Q: What does r2SCAN meta-GGA give for monoclinic intermetallic Ta₂NbAl₉ (C2/m)?
A: The average distance from the Ta site to its 12 nearest neighbors is 2.813 Å.